Simulation summary

compound  symmetry  theory  positron lifetime in the perfect crystal [ps]
V8O7  Fm-3m  r2SCAN, with the LDA for the positron  113
anti-CdI2-type disilver fluoride  -  r2SCAN, with the LDA for the positron  134
Mg3AsN  Imma, orthorhombic  r2SCAN, with the LDA for the positron  166
cobalt orthoborate  Pnnm, orthorhombic  two-component LDA  146
Cs3Ca2F7  I4/mmm, tetragonal  two-component LDA  194
orthorhombic palladium monogermanide  -  r2SCAN, with the LDA for the positron  134
CoPdO2  C2/m  two-component LDA  120